DFT results

PBEsol on r2SCAN+rVV10 geometries predicts that an unsupported (100) nanosheet comprising 6 cationic layers of antipolar Pbca-Hf0.5Zr0.5O2 (10.0 x 5.2 x 5.1 Å reference cell for hkl, interleaved Hf and Zr planes, top and bottom surfaces each with 1 NH3 adsorbed per 27 Å² cell) (remark: not checked against measurements; sensitive to the arrangement of H) has a magnitude of the vacuum-level offset between the two faces of 0.01 eV.